DFT results

YF3(010), ligand transfer F* + AlCl(CH3)2 → Cl* + AlF(CH3)2, which hands Cl to a top Y atom (originally bonded to 8 F), 1.66 nm² cell / r2SCAN+rVV10 / r(Cl-Y) at the TS, bond formed 2.94 Å / r(Al-F) at the TS, bond formed 1.71 Å / r(Al-Cl) at the TS, bond broken 3.00 Å / F–Y distance at the saddle point, shorter of two bonds broken by the reaction 2.22 Å / F–Y distance at the saddle point, longer of two bonds broken by the reaction 4.53 Å / lower bound on the imaginary frequency of the first-order saddle point 118 cm-1